DFT results

At the BEEF-vdW level, monoclinic Ca2CoFe2N3 (C2/c) (compare: mixture) shows a DFT formation energy E_form (BEEF-vdW) of -0.496 eV atom⁻¹, a BEEF-vdW ensemble standard deviation of the formation energy of 0.201 eV atom⁻¹, a spread of ΔE = E − E(competing-phase mixture) of 30 meV/atom and a fraction of the ensemble in which it is lower in energy than the mixture of competing phases of 60 %.